DFT results

KCuNbN2 (space group P-4m2)
functional: PBEsol
atomic volume: 16.8 Å^3/atom